Relaxed structures from a DFT study of a Si vacancy near the interface of SiO2 on Si0.75Ge0.25(110) strained to Si

They can include metastable forms and reference structures, such as a clean host or a free molecule. Learned potentials proposed many of the starting structures, and made any amorphous part.

A periodic cell (Ge24H6O73Si127, charge -1, net moment 1 μB), relaxed in r2SCAN:
230
Lattice="10.8886 0 0 0 11.5491 0 -0.1192 0.8476 31.2664" pbc="T T T"
Si 1.527 0.323 0.639
Si 1.524 4.09 0.562
Si 7.965 2.163 0.667
Si 2.88 6.03 0.708
Si 7.996 6.089 0.656
Si 1.494 7.902 0.653
Si 2.761 9.883 0.725
Si 2.923 2.208 0.805
Si 8.1 9.943 0.815
Si 6.654 0.222 0.87
Si 6.72 4.14 0.863
Si 6.734 8.042 0.862
Si 0.04 0.301 2.525
Si 9.531 2.201 2.482
Si 0.049 4.123 2.476
Si 9.53 6.031 2.482
Ge 0.055 7.955 2.58
Si 9.571 9.925 2.628
Si 4.057 6.05 2.738
Si 4.022 9.907 2.718
Si 5.383 0.249 2.805
Si 4.083 2.185 2.809
Ge 5.439 4.128 2.835
Ge 5.428 7.997 2.82
Si 8.203 2.195 4.493
Si 1.326 4.162 4.51
Si 8.243 6.048 4.512
Si 1.28 0.271 4.563
Si 6.827 0.29 4.637
Si 2.711 6.048 4.637
Si 1.341 7.946 4.626
Ge 8.226 9.903 4.615
Ge 2.655 2.201 4.669
Si 6.899 4.132 4.68
Si 6.863 7.947 4.699
Ge 2.689 9.903 4.666
Si 0.011 0.245 6.533
Ge 9.514 2.171 6.506
Ge 0.027 4.154 6.517
Si 4.132 6.044 6.541
Si 9.54 6.09 6.482
Si 5.511 0.259 6.586
Ge 4.128 2.209 6.609
Si 5.524 4.145 6.583
Si 0.021 7.98 6.568
Si 5.486 7.972 6.613
Si 4.133 9.899 6.595
Si 9.557 9.89 6.589
Ge 8.177 6.063 8.443
Ge 1.405 0.269 8.491
Si 6.847 0.268 8.517
Si 2.757 2.224 8.547
Si 8.191 2.192 8.505
Si 1.393 4.111 8.498
Si 6.828 4.101 8.524
Ge 2.775 6.055 8.516
Si 1.391 7.996 8.495
Si 2.795 9.871 8.537
Si 8.201 9.898 8.508
Si 6.803 8.005 8.576
Si 9.571 2.192 10.432
Si 0.071 4.104 10.438
Ge 9.605 6.06 10.408
Si 9.591 9.905 10.402
Si 4.06 2.201 10.485
Ge 5.464 4.127 10.488
Si 4.132 6.095 10.484
Si 0.086 8.015 10.455
Si 4.092 9.853 10.515
Si 0.049 11.812 10.469
Ge 5.453 11.814 10.467
Si 5.496 7.986 10.553
Si 8.174 2.196 12.332
Ge 8.231 9.912 12.346
Si 2.708 2.182 12.401
Si 1.412 4.136 12.383
Si 6.825 4.103 12.442
Ge 8.206 6.05 12.389
Si 1.369 8.016 12.444
Si 1.425 11.763 12.404
Si 6.82 11.835 12.421
Ge 2.814 6.111 12.469
Si 6.843 8.003 12.511
Si 2.82 9.855 12.505
Si 4.063 2.198 14.307
Ge 9.564 2.2 14.255
Si 0.045 4.144 14.286
Si 9.541 6.025 14.346
Si -0.031 7.961 14.349
Si 5.418 11.856 14.326
Si 5.45 4.085 14.361
Si 9.465 9.846 14.375
Ge 0.031 11.745 14.352
Ge 4.352 6.227 14.46
Si 4.216 9.842 14.481
Si 5.978 8.152 14.734
Ge 7.851 6.219 16.04
Si 7.744 9.701 16.015
Si 1.495 4.111 16.128
Ge 8.197 2.151 16.243
Si 6.809 4.084 16.25
Si 6.746 11.797 16.241
Si 2.767 2.153 16.262
Si 2.771 6.053 16.253
Ge 1.317 7.972 16.347
Si 1.353 11.814 16.34
Si 2.745 9.907 16.381
Si 9.392 5.949 17.864
Si 0.116 4.196 17.968
Si 9.178 9.833 17.968
Si 9.641 2.294 18.12
Si 4.116 2.189 18.196
Si 5.476 4.096 18.2
Si 4.014 5.94 18.213
Si 10.592 7.946 18.165
Si 10.69 11.715 18.151
Si 5.427 11.79 18.206
Si 3.919 10.012 18.448
Si 5.132 7.964 18.506
O 8.542 5.502 19.222
H 3.194 2.2 19.376
O 8.64 2.746 19.361
O 0.909 4.337 19.432
O 8.41 10.046 19.434
O 6.378 4.07 19.599
O 3.088 5.832 19.578
O 0.559 11.399 19.589
O 6.39 11.752 19.555
O 2.997 10.422 19.775
Si 7.97 4.134 19.869
O 5.986 7.613 19.891
Si 1.818 5.276 20.39
Si 7.4 10.835 20.41
Si 0.197 7.885 20.457
Si 1.593 10.626 20.562
O 0.949 6.52 20.945
O 1.03 9.177 21.006
H 9.766 7.918 21.121
O 6.644 9.708 21.301
O 8.342 4.204 21.42
Si 6.058 8.206 21.38
O 8.119 11.836 21.47
O 2.343 4.431 21.665
O 1.715 11.468 21.941
O 4.579 8.298 22.046
O 6.909 7.236 22.379
O 4.862 3.952 22.489
O 3.041 2.042 22.568
Si 3.273 3.642 22.694
Si 7.687 0.844 22.927
O 6.613 2.045 22.864
Si 8.693 4.654 22.902
O 9.151 6.212 23.032
Si 1.983 0.964 23.141
Si 6.038 3.419 23.484
O 9.901 3.765 23.481
Si 8.06 7.306 23.53
Si 4.412 8.374 23.65
O 8.996 1.296 23.739
O 0.658 1.738 23.652
O 7.29 4.424 23.709
O 8.373 8.905 23.687
O 6.973 11.211 23.743
O 3.142 9.273 24.026
Si 10.151 2.327 24.175
O 2.904 4.02 24.24
O 4.129 6.882 24.231
O 5.77 8.994 24.306
H 0.29 9.619 24.326
Si 7.188 9.778 24.415
O 2.571 11.742 24.444
O 5.327 3.237 24.943
Si 2.343 10.248 25.038
O 7.796 6.868 25.086
O 0.771 9.868 25.118
Si 3.899 3.771 25.504
O 10.075 2.534 25.787
Si 3.603 6.675 25.753
O 1.999 6.904 25.848
O 7.587 10.027 25.961
O 10.276 7.14 26.128
O 4.027 5.2 26.268
Si 8.798 6.483 26.304
O 9.027 4.882 26.352
O 3.3 2.66 26.499
H 6.544 0.738 26.553
O 4.329 7.823 26.619
O 2.906 10.076 26.551
Si 0.798 7.055 26.916
Si 9.452 3.447 26.968
Si 6.75 10.922 27.036
Si 4.066 9.253 27.331
O 5.348 10.197 27.284
O 8.135 2.795 27.659
O 8.143 7.061 27.661
O 1.405 1.325 27.795
Si 2.681 2.301 27.935
O 0.857 5.804 27.923
O 1.031 8.332 27.868
O 10.495 3.599 28.2
O 7.516 10.936 28.457
O 9.906 12.058 28.57
O 2.201 3.666 28.671
O 9.712 9.455 28.719
Si 0.809 4.481 28.819
O 3.766 1.515 28.851
O 3.833 8.857 28.889
Si 7.476 3.367 29.025
O 7.424 4.966 28.955
Si 7.445 6.566 29.022
Si 0.582 12.143 28.973
O 5.948 2.874 29.108
O 5.932 7.145 29.106
Si 0.391 9.2 29.052
O 1.15 10.631 29.129
Si 8.969 10.843 29.105
Si 4.817 2.088 29.938
Si 4.776 7.98 29.883
O 8.336 2.915 30.335
O 8.34 7.007 30.312
O 0.715 1.348 30.402
O 0.581 4.843 30.381
O 0.522 8.523 30.514
O 3.816 6.956 30.692
O 8.893 10.922 30.713
O 5.535 0.928 30.804
O 4.005 3.075 30.927
O 5.528 9.001 30.884
H 3.588 10.757 30.853
H 5.628 5.026 31.011

A periodic cell (Ge24H6O73Si127, charge +1, net moment 1 μB), relaxed in HSE06:
230
Lattice="10.8886 0 0 0 11.5491 0 -0.1192 0.8476 31.2664" pbc="T T T"
Si 1.485 0.307 0.647
Si 1.499 4.078 0.56
Si 7.916 2.147 0.653
Si 2.845 6.024 0.681
Si 7.944 6.063 0.653
Si 1.448 7.887 0.661
Si 2.71 9.865 0.73
Si 2.887 2.186 0.794
Si 8.048 9.924 0.813
Si 6.607 0.204 0.856
Si 6.666 4.117 0.853
Si 6.692 8.02 0.861
Si 10.869 0.278 2.521
Si 9.475 2.177 2.472
Si -0.004 4.096 2.461
Si 9.473 5.998 2.48
Ge -0.01 7.928 2.577
Si 9.514 9.903 2.631
Si 4.01 6.027 2.712
Si 3.97 9.883 2.713
Si 5.328 0.222 2.791
Si 4.035 2.157 2.803
Ge 5.384 4.102 2.825
Ge 5.373 7.974 2.814
Si 8.134 2.16 4.469
Si 1.263 4.13 4.487
Si 8.177 6.012 4.503
Si 1.212 0.236 4.553
Si 6.759 0.26 4.625
Si 2.645 6.016 4.593
Si 1.278 7.913 4.614
Ge 2.623 9.872 4.65
Ge 8.158 9.874 4.616
Ge 2.587 2.166 4.651
Si 6.835 4.096 4.671
Si 6.804 7.913 4.69
Si 10.822 0.201 6.516
Ge 9.441 2.126 6.476
Ge 10.838 4.107 6.486
Si 4.06 6.002 6.485
Si 9.479 6.053 6.462
Si 10.837 7.947 6.549
Si 5.437 0.223 6.569
Ge 4.038 2.164 6.604
Si 5.444 4.099 6.56
Si 5.408 7.931 6.584
Si 4.064 9.862 6.571
Si 9.485 9.85 6.595
Ge 2.668 5.999 8.425
Ge 8.103 6.017 8.416
Si 8.123 2.144 8.474
Si 2.654 2.164 8.546
Si 1.295 4.059 8.471
Si 6.763 4.051 8.486
Si 1.306 7.96 8.472
Si 6.732 7.961 8.536
Si 2.716 9.829 8.502
Si 8.119 9.851 8.518
Ge 1.294 11.748 8.492
Si 6.779 11.776 8.493
Si 9.502 2.139 10.397
Si -0.017 4.053 10.422
Ge 5.402 4.08 10.441
Si 4.035 6.029 10.351
Ge 9.518 6.032 10.391
Si -0.009 7.985 10.433
Ge 5.393 11.776 10.446
Si 3.994 2.161 10.456
Si 5.383 7.909 10.476
Si 4.031 9.819 10.456
Si 9.405 9.8 10.49
Si 10.806 11.719 10.477
Si 8.166 2.113 12.315
Si 1.344 4.107 12.349
Ge 2.726 6.072 12.318
Si 2.674 2.165 12.388
Si 6.808 4.007 12.371
Ge 8.107 5.991 12.386
Si 1.298 7.989 12.395
Si 2.722 9.844 12.41
Si 1.342 11.782 12.374
Si 6.771 11.775 12.396
Ge 7.976 9.711 12.502
Si 6.452 7.734 12.571
Ge 4.451 6.35 14.07
Ge 9.554 2.225 14.245
Si 4.052 2.223 14.284
Si 5.471 4.117 14.271
Si 0.048 4.171 14.294
Si 9.527 6.067 14.296
Si -0.014 7.972 14.346
Ge 0.004 11.749 14.341
Si 5.463 11.861 14.329
Si 9.459 9.828 14.388
Si 3.951 10.089 14.402
Si 1.621 4.243 16.058
Si 2.985 6.19 16.093
Si 2.813 2.22 16.248
Ge 8.224 2.23 16.25
Si 6.756 4.122 16.216
Ge 8.04 6.116 16.156
Ge 1.365 7.981 16.324
Si 8.079 9.935 16.274
Si 1.391 11.891 16.29
Si 6.778 11.865 16.267
Si 2.744 9.935 16.405
Si 6.686 8.085 16.481
Si 0.276 4.301 17.959
Si 9.541 6.009 17.988
Si 9.763 2.4 18.094
Si 4.151 2.219 18.204
Si 5.507 4.13 18.202
Si 4.116 6.023 18.154
Si 10.715 8.013 18.212
Si 9.451 10.012 18.166
Si 5.482 11.828 18.226
Si 0.022 11.855 18.227
Si 5.322 7.977 18.434
Si 4.034 10.007 18.417
O 8.685 5.558 19.318
H 3.219 2.231 19.368
O 8.812 2.838 19.36
O 1.019 4.4 19.437
O 3.09 5.977 19.429
O 6.504 4.101 19.513
O 6.491 11.751 19.518
O 8.601 10.16 19.568
O 0.892 11.641 19.599
O 3.141 10.325 19.767
Si 8.07 4.176 19.903
O 6.099 7.683 19.862
Si 1.936 5.365 20.37
Si 0.308 7.949 20.505
Si 7.478 10.894 20.468
Si 1.778 10.698 20.581
O 1.087 6.599 20.966
O 1.069 9.302 20.955
H 9.872 7.946 21.145
O 6.702 9.745 21.29
Si 6.132 8.235 21.376
O 8.323 4.192 21.466
O 8.115 11.936 21.516
O 2.545 4.532 21.594
O 4.65 8.302 22.031
O 1.942 11.495 21.957
O 6.994 7.256 22.343
O 4.961 3.986 22.536
O 3.079 2.131 22.553
Si 3.365 3.712 22.698
Si 8.736 4.64 22.943
Si 7.718 0.861 23.013
O 6.626 2.039 22.998
O 9.193 6.199 23.035
Si 2.079 1.017 23.161
O 9.96 3.746 23.463
Si 8.111 7.304 23.532
O 0.709 1.729 23.641
Si 6.085 3.438 23.579
Si 4.457 8.395 23.638
O 8.432 8.894 23.703
O 9.043 1.299 23.791
O 7.36 4.413 23.784
O 7.031 11.186 23.773
O 3.222 9.343 24.003
Si 10.213 2.321 24.192
O 2.942 4.09 24.222
O 4.106 6.918 24.216
O 5.837 8.959 24.281
Si 7.243 9.752 24.438
O 2.694 11.827 24.465
H 0.376 9.279 24.923
O 0.804 10.131 24.852
O 5.332 3.297 25.013
Si 2.401 10.322 24.995
O 7.83 6.865 25.08
Si 3.885 3.826 25.526
Si 3.596 6.725 25.746
O 10.125 2.562 25.796
O 1.993 6.969 25.859
O 7.606 9.991 25.989
O 10.286 7.164 26.153
O 3.998 5.255 26.281
Si 8.809 6.488 26.316
O 9.059 4.894 26.355
H 6.629 0.746 26.523
O 3.237 2.718 26.49
O 2.888 10.068 26.523
O 4.352 7.863 26.591
Si 0.806 7.052 26.948
Si 9.465 3.457 26.971
Si 6.766 10.928 27.025
O 5.328 10.266 27.23
Si 4.074 9.288 27.303
O 8.14 2.812 27.652
O 8.134 7.046 27.668
O 1.386 1.325 27.815
Si 2.657 2.309 27.93
O 0.885 5.795 27.929
O 1.009 8.338 27.89
O 10.488 3.611 28.214
O 7.493 10.925 28.466
O 9.882 12.05 28.589
O 2.187 3.655 28.703
O 9.689 9.455 28.732
O 3.764 1.524 28.814
Si 0.804 4.479 28.832
O 3.851 8.884 28.858
Si 7.466 3.363 29.019
O 7.388 4.959 28.96
Si 7.42 6.555 29.021
Si 0.557 12.139 28.984
O 5.945 2.855 29.117
O 5.912 7.14 29.106
Si 0.362 9.204 29.07
Si 8.942 10.837 29.117
O 1.123 10.63 29.153
Si 4.796 2.076 29.923
Si 4.75 7.981 29.861
O 8.314 2.918 30.339
O 8.302 6.985 30.324
O 0.681 1.335 30.418
O 0.56 4.851 30.386
O 0.483 8.521 30.527
O 3.76 6.973 30.658
O 8.849 10.905 30.725
O 5.493 0.908 30.796
O 3.973 3.039 30.928
O 5.489 8.98 30.892
H 3.549 10.733 30.869
H 5.564 5.01 31.012

A periodic cell (Ge24H6O73Si127), relaxed in HSE06:
230
Lattice="10.8886 0 0 0 11.5491 0 -0.1192 0.8476 31.2664" pbc="T T T"
Si 1.506 4.069 0.567
Si 1.495 0.292 0.668
Si 7.927 2.131 0.667
Si 2.855 6.012 0.693
Si 7.954 6.056 0.657
Si 1.457 7.875 0.675
Si 2.892 2.175 0.809
Si 2.721 9.85 0.758
Si 8.052 9.912 0.82
Si 6.608 0.192 0.859
Si 6.681 4.105 0.865
Si 6.694 8.008 0.864
Si -0.006 0.251 2.543
Si 9.487 2.15 2.489
Si 0.007 4.072 2.471
Si 9.484 5.976 2.488
Ge 0.002 7.906 2.593
Si 9.521 9.879 2.642
Si 4.024 6.003 2.722
Si 3.981 9.861 2.743
Si 5.341 0.2 2.803
Si 4.048 2.136 2.815
Ge 5.402 4.08 2.84
Ge 5.387 7.952 2.823
Si 8.15 2.125 4.491
Si 1.279 4.096 4.5
Si 8.195 5.981 4.517
Si 1.23 0.204 4.579
Si 6.772 0.226 4.642
Si 2.662 5.983 4.607
Si 1.294 7.883 4.634
Ge 8.175 9.843 4.634
Ge 2.608 2.135 4.67
Si 6.853 4.064 4.689
Si 6.819 7.881 4.699
Ge 2.643 9.84 4.689
Ge 9.459 2.081 6.501
Ge 10.856 4.065 6.5
Si 4.08 5.96 6.5
Si 9.501 6.014 6.477
Si 10.847 11.708 6.548
Si 5.459 0.179 6.596
Ge 4.061 2.121 6.628
Si 5.47 4.056 6.585
Si 5.431 7.889 6.597
Si 10.857 7.911 6.572
Si 4.085 9.819 6.619
Si 9.502 9.813 6.616
Ge 2.681 5.951 8.433
Ge 8.136 5.973 8.435
Si 8.153 2.082 8.509
Si 1.317 4.004 8.482
Si 6.796 4.001 8.512
Si 1.328 7.919 8.5
Si 6.759 7.91 8.544
Si 8.143 9.805 8.546
Ge 1.318 11.689 8.532
Si 6.793 11.725 8.529
Si 2.675 2.111 8.569
Si 2.748 9.778 8.567
Si 9.549 2.053 10.428
Si -0.002 3.99 10.425
Si 4.047 5.981 10.355
Ge 9.564 5.981 10.407
Si 4.006 2.11 10.487
Ge 5.415 4.031 10.454
Si 0.035 7.949 10.477
Si 5.409 7.854 10.47
Si 9.423 9.743 10.528
Si 4.056 9.753 10.547
Si -0.017 11.633 10.549
Ge 5.407 11.722 10.489
Si 8.177 2.055 12.321
Ge 2.713 6.004 12.31
Si 2.673 2.104 12.417
Si 6.831 3.946 12.374
Si 1.339 4.047 12.357
Ge 8.125 5.941 12.37
Si 1.364 7.971 12.441
Ge 7.96 9.648 12.527
Si 1.454 11.645 12.451
Si 6.776 11.723 12.453
Si 6.444 7.629 12.568
Si 2.919 9.731 12.626
Ge 4.472 6.251 14.006
Ge 9.574 2.216 14.24
Si 4.059 2.152 14.304
Si 5.457 4.046 14.252
Si 0.027 4.188 14.294
Si 9.495 6.088 14.31
Si -0.011 7.975 14.36
Si 9.45 9.827 14.41
Ge 0.014 11.738 14.351
Si 5.456 11.812 14.389
Si 4.375 9.735 14.713
Si 1.617 4.274 16.043
Si 2.997 6.213 16.059
Ge 7.855 6.311 16.065
Si 2.789 2.241 16.248
Ge 8.236 2.324 16.239
Si 6.745 4.202 16.184
Si 6.345 8.362 16.223
Ge 1.387 8.019 16.329
Si 8.037 9.995 16.282
Si 1.387 11.897 16.307
Si 6.803 11.967 16.286
Si 2.759 9.99 16.433
Si 0.206 4.387 17.893
Si 9.42 6.1 17.886
Si 9.758 2.454 18.074
Si 4.108 6.068 18.136
Si 4.137 2.267 18.194
Si 5.496 4.175 18.172
Si 10.687 8.04 18.184
Si 9.426 10.046 18.158
Si -0.009 11.902 18.209
Si 5.474 11.876 18.231
Si 5.247 8.074 18.389
Si 3.973 10.081 18.459
O 8.631 5.604 19.248
O 8.799 2.882 19.343
H 3.216 2.301 19.369
O 0.914 4.538 19.389
O 3.088 5.977 19.418
O 6.478 4.128 19.5
O 6.478 11.801 19.534
O 8.591 10.19 19.575
O 0.838 11.702 19.606
O 6.122 7.786 19.778
O 3.114 10.42 19.83
Si 8.049 4.222 19.858
Si 1.897 5.415 20.337
Si 0.273 7.978 20.475
Si 7.471 10.935 20.464
Si 1.713 10.753 20.584
O 1.004 9.349 20.924
O 1.107 6.67 20.971
H 9.845 7.946 21.134
Si 6.137 8.277 21.317
O 6.691 9.793 21.3
O 8.321 4.259 21.423
O 8.118 11.964 21.524
O 2.468 4.527 21.553
O 4.656 8.309 21.988
O 1.844 11.516 21.987
O 7.001 7.295 22.29
O 3.035 2.142 22.546
O 4.905 4.003 22.492
Si 3.309 3.729 22.658
Si 8.701 4.679 22.91
Si 7.693 0.892 23.007
O 6.606 2.076 22.967
O 9.181 6.23 23.027
Si 2.03 1.041 23.17
Si 6.043 3.473 23.53
O 9.902 3.771 23.461
Si 8.098 7.341 23.502
Si 4.454 8.415 23.592
O 0.675 1.771 23.661
O 7.306 4.466 23.727
O 8.419 8.931 23.68
O 9.003 1.326 23.817
O 6.994 11.223 23.77
O 3.23 9.378 23.963
Si 10.173 2.356 24.196
O 2.901 4.113 24.19
O 4.087 6.946 24.184
O 5.83 8.971 24.254
Si 7.226 9.781 24.414
O 2.657 11.851 24.472
H 0.416 9.232 24.817
O 0.808 10.103 24.856
O 5.297 3.322 24.969
Si 2.402 10.33 24.977
O 7.823 6.903 25.059
Si 3.85 3.844 25.488
Si 3.582 6.747 25.713
O 10.111 2.596 25.8
O 1.98 7.001 25.835
O 7.595 10.009 25.967
O 3.97 5.272 26.244
O 10.276 7.171 26.154
Si 8.789 6.511 26.302
O 9.022 4.914 26.35
H 6.613 0.754 26.534
O 3.218 2.736 26.466
O 2.907 10.075 26.501
O 4.351 7.867 26.571
Si 0.802 7.069 26.938
Si 9.45 3.486 26.974
Si 6.768 10.933 27.022
O 5.338 10.259 27.244
Si 4.079 9.287 27.294
O 8.14 2.819 27.663
O 8.115 7.063 27.658
O 1.392 1.334 27.823
Si 2.661 2.323 27.917
O 0.904 5.81 27.915
O 1.014 8.348 27.885
O 10.481 3.649 28.211
O 7.511 10.927 28.454
O 9.895 12.054 28.603
O 2.189 3.667 28.691
O 9.703 9.458 28.739
O 3.782 1.544 28.79
Si 0.812 4.499 28.826
O 3.852 8.873 28.848
Si 7.475 3.368 29.035
O 7.412 4.964 28.966
Si 7.421 6.561 29.02
Si 0.571 12.142 28.995
O 5.951 2.873 29.133
O 5.905 7.127 29.103
Si 0.377 9.207 29.075
Si 8.952 10.839 29.122
O 1.14 10.633 29.152
Si 4.8 2.08 29.923
Si 4.748 7.973 29.86
O 8.324 2.912 30.348
O 8.301 6.996 30.321
O 0.698 1.327 30.433
O 0.577 4.862 30.383
O 0.503 8.52 30.529
O 3.758 6.968 30.657
O 8.848 10.901 30.727
O 5.497 0.909 30.791
O 3.964 3.03 30.927
O 5.496 8.969 30.886
H 3.562 10.718 30.898
H 5.578 4.991 31.023

A periodic cell (Ge24H6O73Si127, charge -1, net moment 1 μB), relaxed in HSE06:
230
Lattice="10.8886 0 0 0 11.5491 0 -0.1192 0.8476 31.2664" pbc="T T T"
Si 1.508 4.078 0.57
Si 1.506 0.304 0.673
Si 7.939 2.143 0.681
Si 2.861 6.019 0.705
Si 7.967 6.068 0.656
Si 1.469 7.885 0.674
Si 2.901 2.189 0.817
Si 2.734 9.862 0.761
Si 8.061 9.924 0.824
Si 6.619 0.205 0.873
Si 6.694 4.118 0.873
Si 6.703 8.019 0.863
Si 0.007 0.269 2.546
Si 9.5 2.168 2.498
Si 0.019 4.09 2.478
Si 9.496 5.994 2.488
Ge 0.017 7.922 2.594
Si 9.534 9.896 2.641
Si 4.032 6.018 2.735
Si 3.992 9.877 2.747
Si 5.352 0.217 2.814
Si 4.059 2.154 2.821
Ge 5.415 4.098 2.849
Ge 5.398 7.966 2.821
Si 8.167 2.148 4.503
Si 1.291 4.118 4.51
Si 8.212 6.003 4.52
Si 1.245 0.226 4.583
Si 2.677 6.003 4.626
Si 1.307 7.902 4.639
Ge 8.191 9.863 4.633
Si 6.788 0.248 4.651
Ge 2.623 2.158 4.679
Si 6.87 4.088 4.696
Si 6.832 7.902 4.696
Ge 2.656 9.86 4.694
Ge 9.475 2.11 6.515
Ge -0.013 4.094 6.515
Si 4.096 5.987 6.523
Si 9.513 6.038 6.486
Si -0.025 0.187 6.552
Si 5.473 0.203 6.603
Ge 4.085 2.153 6.631
Si 5.492 4.087 6.595
Si -0.015 7.933 6.58
Si 5.45 7.915 6.597
Si 4.1 9.842 6.622
Si 9.519 9.838 6.614
Ge 8.151 6.003 8.446
Si 8.16 2.11 8.519
Si 1.339 4.042 8.501
Si 6.807 4.032 8.529
Ge 2.718 5.986 8.478
Si 1.349 7.942 8.508
Si 6.77 7.939 8.545
Si 8.164 9.833 8.539
Ge 1.354 11.735 8.523
Si 6.805 11.749 8.536
Si 2.703 2.153 8.571
Si 2.763 9.807 8.571
Si 9.552 2.088 10.44
Si 0.002 4.021 10.435
Si 4.073 6.027 10.421
Ge 9.563 6.011 10.431
Si 4.021 2.138 10.497
Ge 5.424 4.066 10.475
Si 5.462 7.896 10.495
Si 0.052 7.969 10.477
Si 4.073 9.768 10.545
Si 9.494 9.808 10.486
Si 0.024 11.686 10.531
Ge 5.415 11.746 10.496
Si 8.157 2.118 12.327
Si 2.676 2.109 12.422
Si 6.813 4.02 12.412
Si 1.338 4.052 12.366
Ge 2.733 5.993 12.385
Ge 8.091 6.034 12.375
Si 1.372 7.959 12.448
Ge 8.053 9.726 12.438
Si 6.801 11.758 12.447
Si 1.47 11.646 12.45
Si 6.51 7.828 12.595
Si 2.929 9.717 12.623
Ge 9.561 2.211 14.242
Ge 4.419 6.281 14.16
Si 4.064 2.122 14.308
Si 5.394 4.058 14.275
Si 0.004 4.179 14.293
Si 9.484 6.091 14.301
Ge 0.018 11.738 14.349
Si -0.019 7.975 14.361
Si 9.453 9.837 14.383
Si 5.451 11.773 14.378
Si 4.413 9.665 14.689
Si 1.542 4.198 16.082
Si 2.897 6.114 16.115
Ge 7.836 6.283 16.054
Si 2.771 2.198 16.243
Ge 8.213 2.3 16.239
Si 6.718 4.176 16.187
Si 6.304 8.321 16.182
Si 8.008 9.959 16.246
Ge 1.365 7.978 16.34
Si 1.387 11.85 16.308
Si 6.785 11.937 16.283
Si 2.766 9.935 16.41
Si 0.155 4.325 17.923
Si 9.39 6.055 17.887
Si 9.708 2.407 18.095
Si 9.391 10.007 18.128
Si 4.114 2.239 18.187
Si 5.464 4.154 18.174
Si 4.054 6.033 18.154
Si 10.651 8.007 18.18
Si 5.446 11.846 18.225
Si -0.037 11.859 18.194
Si 5.224 8.036 18.368
Si 3.952 10.043 18.451
O 8.59 5.555 19.247
H 3.196 2.266 19.366
O 8.727 2.816 19.361
O 0.9 4.504 19.404
O 6.427 4.1 19.524
O 3.092 5.95 19.489
O 8.554 10.167 19.549
O 6.439 11.782 19.546
O 0.789 11.654 19.611
O 6.108 7.749 19.765
O 3.075 10.377 19.823
Si 8.002 4.177 19.857
Si 1.867 5.387 20.356
Si 7.445 10.909 20.446
Si 0.237 7.947 20.466
Si 1.679 10.712 20.576
O 1.06 6.638 20.981
O 0.968 9.314 20.956
H 9.81 7.925 21.132
Si 6.13 8.245 21.296
O 6.679 9.763 21.294
O 8.294 4.227 21.423
O 8.106 11.927 21.516
O 2.42 4.5 21.589
O 4.654 8.274 21.983
O 1.805 11.479 21.989
O 6.999 7.273 22.281
O 3.019 2.111 22.549
O 4.884 3.976 22.495
Si 3.287 3.702 22.666
Si 8.684 4.654 22.901
Si 7.68 0.865 22.991
O 6.597 2.052 22.954
O 9.173 6.201 23.023
Si 2.011 1.012 23.162
Si 6.032 3.448 23.521
O 9.886 3.744 23.453
Si 8.096 7.321 23.49
Si 4.461 8.386 23.584
O 0.655 1.736 23.664
O 7.292 4.442 23.726
O 8.423 8.914 23.664
O 8.99 1.294 23.809
O 6.982 11.2 23.763
O 3.249 9.368 23.95
Si 10.154 2.333 24.192
O 2.895 4.078 24.205
O 4.089 6.924 24.186
H 0.405 9.646 24.177
O 5.836 8.94 24.253
Si 7.226 9.758 24.403
O 2.626 11.811 24.462
O 5.298 3.288 24.965
O 7.818 6.892 25.049
O 0.844 9.886 24.993
Si 2.41 10.287 24.982
Si 3.859 3.819 25.492
Si 3.584 6.722 25.715
O 10.092 2.577 25.796
O 1.986 6.958 25.837
O 7.603 9.992 25.953
O 3.992 5.249 26.241
O 10.265 7.138 26.155
O 8.993 4.894 26.342
Si 8.78 6.496 26.295
H 6.605 0.73 26.516
O 3.233 2.716 26.478
O 2.926 10.078 26.505
O 4.345 7.848 26.573
Si 0.797 7.078 26.921
Si 9.444 3.477 26.973
Si 6.777 10.914 27.011
O 5.356 10.225 27.247
Si 4.085 9.269 27.297
O 8.102 7.055 27.648
O 8.145 2.805 27.677
O 1.395 1.339 27.828
Si 2.665 2.326 27.929
O 0.899 5.833 27.929
O 1.019 8.357 27.868
O 10.489 3.657 28.195
O 7.526 10.926 28.438
O 9.904 12.054 28.602
O 2.191 3.679 28.681
O 9.712 9.458 28.744
O 3.78 1.549 28.81
Si 0.813 4.513 28.822
O 3.853 8.863 28.851
Si 7.48 3.366 29.044
O 7.421 4.961 28.966
Si 7.423 6.558 29.019
Si 0.578 12.143 29.001
O 5.954 2.875 29.136
O 5.905 7.118 29.104
Si 0.389 9.207 29.067
O 1.149 10.635 29.146
Si 8.961 10.839 29.12
Si 4.804 2.09 29.936
Si 4.756 7.972 29.866
O 8.306 7.001 30.315
O 0.706 1.33 30.435
O 8.33 2.915 30.357
O 0.58 4.859 30.383
O 0.524 8.523 30.521
O 3.772 6.972 30.673
O 8.846 10.911 30.722
O 5.505 0.922 30.805
O 3.971 3.05 30.93
O 5.514 8.977 30.875
H 3.57 10.732 30.896
H 5.596 4.999 31.026
